2H-WS2 (P63/mmc) with V on 12.5% of the W sites (2.3×10²¹ cm⁻³), bulk layered crystal, periodic array of neutral dopants, at the undoped r2SCAN+rVV10 lattice, no spin-orbit coupling by LAK on r2SCAN+rVV10 geometries (remark: not checked against measurements) => mean energy of the lowest V d level in the valence band (above the valence band edge) -1.21 eV, bottom of the lowest V d level in the valence band (above the valence band edge) -1.42 eV, top of the lowest V d level in the valence band (above the valence band edge) -1.03 eV, filling of the lowest V d level in the valence band 100 %, share on V of the lowest V d level in the valence band 32 %